First-principles data

Compound; Symmetry; System; Method; Remark; Result
GeClBr; Pmn2_1; antimony-for-germanium substitution, site fraction 1/8; r2SCAN+rVV10; -; "total spin moment m_s of the cell 0.999 Bohr magnetons; maximum spin magnetic moment on a single atom 0.286 Bohr magnetons"
Cs2Rb4Au6SbAs3; Pm; -; r2SCAN0; -; median energy of optical excitations 4.654 eV
ZrSe2Br2; P-1; 2D form, 2-layer; HSE06+D3; -; ionization potential 6.38 eV
Pb2RuBiO6; -; (001) film, about 8 Å thick (on the ordered crystal's own axes); DFT (PBEsol); not the ground state; "DOS within ~0.2 eV of E_F 0.259 states/eV per atom; DOS spin polarization near E_F 28.25 %; maximum spin magnetic moment on a single atom 1.289 Bohr magnetons"
Mg3AuAg2; -; slab model of the (101) surface, approximately 9 Å thick, {310} in cubic notation, with copper replacing the outermost silver; HSE06 hybrid DFT; -; workfunction 3.54 eV
SrPb2Ti3O9; Pm; neutral missing oxygen atom (site 6 of 9), 30-atom simulation cell, with respect to the elemental phases; MS-B86bl; doubtful: it includes the strain energy of another functional's geometry; E_form 4.71 eV
Mg2SnGe2O8; C2/m; -; WC; -; enthalpy of formation -2.09 eV/atom
Ca2SiO4; C2/c; (001) facet, film 5.9 angstroms in thickness; r2SCAN meta-GGA; -; specific surface energy 0.76 J m⁻²
GaAlBAs3; Cm; (010) facet, film 7.5 angstroms in thickness; HSE06 hybrid DFT; -; "mean NN distance 2.189 Å; vertical distance between the film's topmost and bottommost nuclei 6.198 Å; shortest interatomic contact 2.032 Å"
Zr6C5O; C2/m; boron-for-carbon substitution (site 1 of 3), site fraction 1/20; r2SCAN meta-GGA; -; "unit-cell edge length a 5.761 Å; cell length b 9.969 Å; c lattice constant 5.758 Å; average bond length at the dopant site (6 nearest neighbors) 2.363 Å; relative variation of the volume per atom 0.470 %"
Zr2Sn3S5Se5; P1; -; r2SCAN+D3(BJ); -; "unit-cell edge length a 3.734 Å; cell length b 6.096 Å; c lattice constant 16.42 Å"
V5Al4; I4/mmm; -; HISS; -; DOS within ~0.2 eV of E_F 0.345 states/eV per atom
Mg3ScNi4; P4/mmm; (110) facet, film 4.4 angstroms in thickness; DFT (PBEsol); -; specific surface energy 1.27 J m⁻²
FeCo2Ni2; I4mm; (110) facet, film 7.0 angstroms in thickness; DFT (PBEsol); -; net spin moment 1.47 Bohr magnetons per atom
β-V2O5; P2_1/m; -; HSE06+D3; -; ⟨d_NN⟩ for V 1.583 Å
Ge6SSeTe4; P1; neutral missing tellurium atom (site 1 of 4), 24-atom simulation cell, with respect to the elemental phases; HSE06 hybrid DFT; doubtful: it includes the strain energy of another functional's geometry; E_form 2.05 eV